First-principles data

| formula | symmetry | case | functional | density of states within about 0.4 eV of the Fermi level [states/eV per atom] |
|---|---|---|---|---|
| Ti2Al5 | P-1 | neutral Al vacancy (site 1 of 3), 28-atom cell | rev-vdW-DF2 | 0.669 |